Simulation summary

orthorhombic TmPtSi in Pnma | DFT (r2SCAN) | avg. Bader charge (Tm): 1.71 e | avg. Bader charge (Pt): -1.82 e | avg. Bader charge (Si): 0.11 e
Ba3Rh7Si2 in R-3m | DFT (r2SCAN) | avg. Bader charge (Ba): 1.15 e | avg. Bader charge (Rh): -0.77 e | avg. Bader charge (Si): 0.96 e
monoclinic CaAgP in P2_1/m | DFT (r2SCAN) | avg. Bader charge (Ca): 1.41 e | avg. Bader charge (Ag): -0.07 e | avg. Bader charge (P): -1.34 e
orthorhombic Fe3Pt5 in Ibam | DFT (r2SCAN) | avg. Bader charge (Fe): 0.91 e | avg. Bader charge (Pt): -0.55 e
Y2Ni3RuGa4 in P-4m2 | DFT (r2SCAN) | avg. Bader charge (Y): 1.77 e | avg. Bader charge (Ni): -0.71 e | avg. Bader charge (Ru): -0.92 e | avg. Bader charge (Ga): -0.12 e
monoclinic CaPtCl6 in C2/c | r²SCAN+rVV10 | avg. Bader charge (Ca): 1.64 e | avg. Bader charge (Pt): 1.07 e | avg. Bader charge (Cl): -0.45 e
tetragonal Y2PdPt4Si3 in P-4m2 | DFT (r2SCAN) | avg. Bader charge (Y): 1.87 e | avg. Bader charge (Pd): -0.35 e | avg. Bader charge (Pt): -1.54 e | avg. Bader charge (Si): 0.92 e
tetragonal La5Sn2OSe in P4/mmm | r²SCAN+rVV10 | avg. Bader charge (La): 1.37 e | avg. Bader charge (Sn): -1.93 e | avg. Bader charge (O): -1.42 e | avg. Bader charge (Se): -1.54 e
orthorhombic CaYRhGa in Amm2 | DFT (r2SCAN) | avg. Bader charge (Ca): 1.32 e | avg. Bader charge (Y): 1.55 e | avg. Bader charge (Rh): -1.88 e | avg. Bader charge (Ga): -0.99 e
tetragonal Li2CuTaSe4 in P-42m | r²SCAN+rVV10 | avg. Bader charge (Li): 0.88 e | avg. Bader charge (Cu): 0.35 e | avg. Bader charge (Ta): 1.72 e | avg. Bader charge (Se): -0.96 e
Ag2Ga2Al3 in P-1 | DFT (r2SCAN) | avg. Bader charge (Ag): -0.64 e | avg. Bader charge (Ga): -0.19 e | avg. Bader charge (Al): 0.56 e
monoclinic BiZnCl5 in C2/c | r²SCAN+rVV10 | avg. Bader charge (Bi): 1.79 e | avg. Bader charge (Zn): 1.20 e | avg. Bader charge (Cl): -0.60 e